First-principles data

Within r²SCAN, a (010)-oriented surface of RbKSiO3 (C2/m) is found to have a specific surface energy of 0.3 J/m^2.